[vdW-DF-cx] Rh9La3P2 (space group P-3m1): density of states within about 0.4 eV of the Fermi energy = 0.621 states/eV per atom
[r2SCAN+SOC] InMgCa (space group P4/nmm), zinc at the magnesium position, 1-in-16 replacement: density of states within about 0.4 eV of the Fermi energy = 0.473 states/eV per atom
[r2SCAN+D3(BJ)-ATM] La4Al3O10 (space group I4/mmm): density of states within about 0.4 eV of the Fermi energy = 0.150 states/eV per atom
[DFT-r2SCAN] CdLa3O4 (space group Pm-3m): density of states within about 0.4 eV of the Fermi energy = 0.365 states/eV per atom
[DFT-r2SCAN] Mg3ZnIn (space group C2/m): density of states within about 0.4 eV of the Fermi energy = 0.360 states/eV per atom
[DFT-r2SCAN] GaPtRh2Sc4 (space group R-3m), neutral vacant scandium site (14-fold site), simulation box of 32 atoms: density of states within about 0.4 eV of the Fermi energy = 0.495 states/eV per atom
[DFT-HSE06] ZnNiAs (space group F-43m), neutral arsenic-on-nickel antisite, simulation box of 24 atoms: density of states within about 0.4 eV of the Fermi energy = 0.261 states/eV per atom
[DFT-HSE06] ordered Ge0.75Si0.25C (space group Pm), neutral vacant carbon site (site 1 of 4), simulation box of 32 atoms: density of states within about 0.4 eV of the Fermi energy = 0.225 states/eV per atom
[optPBE-vdW] Pd12FeTi3 (space group P-6m2), neutral boron interstitial defect, simulation box of 48 atoms: density of states within about 0.4 eV of the Fermi energy = 0.523 states/eV per atom, spin polarization near the Fermi level = -34.67 %, largest on-site spin moment = 3.276 μB
[N12] ZnAuY2 (space group P4/mmm), cadmium at the gold position, 1-in-8 replacement: density of states within about 0.4 eV of the Fermi energy = 0.772 states/eV per atom
[r2SCAN+rVV10] Sn2Ni4Ca (space group I4/mcm): density of states within about 0.4 eV of the Fermi energy = 0.645 states/eV per atom
[DFT-r2SCAN] Mn2CuS4 (space group Fd-3m), nitrogen at the sulfur position, 12.5% N doping: density of states within about 0.4 eV of the Fermi energy = 0.281 states/eV per atom, spin polarization near the Fermi level = 79.33 %, total spin moment per cell = 12.99 μB, largest on-site spin moment = 3.045 μB
[DFT-r2SCAN] InZnCo2Ir2Ti2 (space group P-4m2), tin at the indium position, 1-in-4 replacement: density of states within about 0.4 eV of the Fermi energy = 0.390 states/eV per atom, spin polarization near the Fermi level = 38.54 %, total spin moment per cell = 5.787 μB, largest on-site spin moment = 1.283 μB
[DFT-PBEsol] PtCaP (space group P213), neutral oxygen interstitial defect, simulation box of 24 atoms: density of states within about 0.4 eV of the Fermi energy = 0.344 states/eV per atom
[GAM] γ-Ti3O5: density of states within about 0.4 eV of the Fermi energy = 0.775 states/eV per atom
[r2SCAN+SOC] SnGa2Sc5 (space group Fmmm), neutral scandium-on-gallium antisite, simulation box of 32 atoms: density of states within about 0.4 eV of the Fermi energy = 1.013 states/eV per atom
[DFT-PBEsol] Y8CTe3S3 (space group R-3m), neutral Y vacancy (5-fold site), 30-atom cell: density of states within about 0.4 eV of the Fermi energy = 0.469 states/eV per atom
[r2SCAN+D3(BJ)-ATM] Ta3Ge2 (space group P4/mbm), neutral vacant tantalum site (6-fold site), simulation box of 30 atoms: density of states within about 0.4 eV of the Fermi energy = 0.383 states/eV per atom
[DFT-r2SCAN] PtPdCaGe2 (space group I-4m2), gold at the palladium position, 1-in-5 replacement: density of states within about 0.4 eV of the Fermi energy = 0.424 states/eV per atom
[rev-vdW-DF2] Ta5W5Mo2 (space group C2/m), neutral Ta vacancy (next to 2 Mo, 6 Ta and 6 W), 36-atom cell: density of states within about 0.4 eV of the Fermi energy = 0.650 states/eV per atom
[HSEsol] ZnCu3 (space group I4/mmm), gallium at the zinc position, 1-in-9 replacement: density of states within about 0.4 eV of the Fermi energy = 0.217 states/eV per atom
[DFT-r2SCAN] SnIn2Au6 (space group C2/m), neutral vacant indium site, simulation box of 27 atoms: density of states within about 0.4 eV of the Fermi energy = 0.301 states/eV per atom
[DFT-PBEsol] NaCl-type InTe, sodium at the indium position, 1-in-16 replacement: density of states within about 0.4 eV of the Fermi energy = 0.408 states/eV per atom
[DFT-r2SCAN] FeTa (space group Pm-3m), vanadium at the tantalum position, 1-in-16 replacement (remark: doubtful): density of states within about 0.4 eV of the Fermi energy = 0.705 states/eV per atom, spin polarization near the Fermi level = 47.40 %, total spin moment per cell = 15.88 μB, largest on-site spin moment = 1.702 μB
[DFT-PBEsol] Ba2Mg3AlGe4 (space group P-4m2), As substituting for Ge (site 1 of 3), 5% As (remark: doubtful: the cells may differ in a second way, such as a distortion that only some of them made, so their differences needn't come from the stated change): density of states within about 0.4 eV of the Fermi energy = 0.223 states/eV per atom
[HISS] Fe2YGe2 (space group I4/mmm), arsenic at the germanium position, 25% As doping (remark: doubtful: the cells may be in different spin or electronic states, so their differences needn't come from the stated change): density of states within about 0.4 eV of the Fermi energy = 0.291 states/eV per atom, spin polarization near the Fermi level = -11.64 %, total spin moment per cell = 9.112 μB, largest on-site spin moment = 2.402 μB
[DFT-r2SCAN] InZn7Ca2 (space group C222), lithium at the zinc position (site 3 of 5), 1-in-21 replacement: density of states within about 0.4 eV of the Fermi energy = 0.414 states/eV per atom
[optB88-vdW] Rh2CaSi2 (space group I4/mmm), aluminum at the silicon position, 1-in-10 replacement: density of states within about 0.4 eV of the Fermi energy = 0.351 states/eV per atom
[r2SCAN+SOC] BaAg4Sb2 (space group P42/mnm): density of states within about 0.4 eV of the Fermi energy = 0.212 states/eV per atom
[SOGGA] ordered BaSi0.5Ge1.5 (space group Imm2): density of states within about 0.4 eV of the Fermi energy = 0.488 states/eV per atom
[DFT-PBEsol] TaCoBaO5 (space group C2/c), neutral vacant cobalt site, simulation box of 32 atoms: density of states within about 0.4 eV of the Fermi energy = 0.180 states/eV per atom, spin polarization near the Fermi level = 5.95 %, total spin moment per cell = 15 μB, largest on-site spin moment = 2.907 μB
[DFT-PBEsol] RuCo2Nb3Si3 (space group Amm2): density of states within about 0.4 eV of the Fermi energy = 0.793 states/eV per atom, spin polarization near the Fermi level = -0.76 %, largest on-site spin moment = 0.269 μB, mixing energy relative to NbRuSi and NbCoSi in the P-62m structure = 6.777 meV per atom